SCAN+rVV10 gives monoclinic ordered Sr₁.₇₅Ca₀.₂₅As in C2/m, #12 an energy of mixing from Sr2As and Ca2As in the I4/mmm structure of -8.548 meV/atom.